Calculated properties

* WNb₃Se₄Te₄ (P3m1, trigonal): rVV10 volumetric mass density 7.098 g/cc, mean NN distance 2.708 Å, unit-cell parameter a 3.568 Å, cell length c 27.35 Å, Nb-site bond length averaged over the 6 nearest neighbours 2.760 Å
* cementite-type tricobalt carbide, uniaxial strain ε = -3.6% along [100]: PBEsol magnetic moment 0.69 μ_B/atom